r2SCAN meta-GGA predicts that the 12 O atoms (those within 4 Å of the defect) at an O vacancy holding one H (charge -1; as H on metal; the missing O was bonded to 2 Ga and 1 Zn; nearest metals Ga at 1.9 Å, Zn at 2.1 Å, Ga at 2.7 Å, Ga at 3.1 Å and Zn at 3.4 Å) in am-InGaZnO₄ (remark: not checked against measurements; a learned potential made the glass; it may ionize in a larger cell; metals trap two of the electrons, and in HSE06 such forms are almost never as stable as charge +1; without the cell's charged background, about 0.2 eV higher per unit of positive charge) has a mean initial-state ΔE_B(O 1s) relative to the same atoms with no defect of -0.09 eV.